We ran r2SCAN meta-GGA on rhombohedral Ta<sub>4</sub>PbO<sub>11</sub> (#155) and found that its electron density-of-states effective mass is 5.7 m₀, its CB effective density of states at 300 K is 3.4e+20 cm⁻³, its splitting between the lowest and second-lowest conduction bands is 0.04 eV, its hole effective mass m<sub>h</sub>* is 4.8 m₀, its density-of-states mass m<sub>d</sub>* for holes is 7.3 m₀ and its hole effective density of states (Nv) at 300 K is 4.9e+20 cm⁻³. We ran r2SCAN+U on GdAg2CrO4 (P-3m1) and found that its V/N is 14.6 Å³ per atom.